Within PET-OMAD-S (machine-learned potential), 6H-SiC (P6$_{3}$mc, no. 186) (+1.6% uniaxial strain along [0001]) is found to have an energy relative to the unstrained cell of 4.162 meV/atom and a uniaxial stress, positive in tension of 7.918 GPa. Within PET-OMat-S (machine-learned potential), rock-salt LuS (+1.5% biaxial strain in the (001) plane, other dimensions held) is found to have an energy relative to the unstrained cell of 6.130 meV/atom and a mean in-plane stress, positive in tension of 3.253 GPa. Within PET-OMAD-S (machine-learned potential), cubic BaF$_{2}$ (Fm$\bar{3}$m, no. 225) (+3% uniaxial strain along [110], other dimensions held) is found to have an energy relative to the unstrained cell of 4.552 meV/atom and a uniaxial stress, positive in tension of 2.384 GPa. Within GFN1-xTB (tight binding), ordered In$_{0.5}$Al$_{0.5}$P (P$\bar{4}$m2, no. 115) (+0.8% uniaxial strain along [110]) is found to have an energy relative to the unstrained cell of 0.265 meV/atom and a uniaxial stress, positive in tension of 0.452 GPa.